DFT-HSE06 predicts that O substituting for N (next to 3 Nb and 3 Zr) in Nb3TaZr2N6 [Pm, no. 6] (1 out of 12) has a substitution energy of -1.26 eV.
optPBE-vdW gives In substituting for Sn (site 1 of 2) in ZrSn3Se8 [P2/m] (1 in 9) (remark: doubtful: it includes the strain energy of another functional's geometry) a substitution energy of 0.29 eV.
DFT-HSE06 predicts that Ge substituting for N (next to 3 Ca, 2 Hf and 1 Zr) in Zr2HfCa3N6 [C2/m, no. 12] (1 out of 18) (remark: doubtful: it includes the strain energy of another functional's geometry) has a substitution energy of 6.53 eV.
AM05 gives Bi substituting for Sn in GeSi5C5Sn [Pm, no. 6] (1 out of 4) (remark: doubtful: it includes the strain energy of another functional's geometry) a substitution energy of 2.45 eV.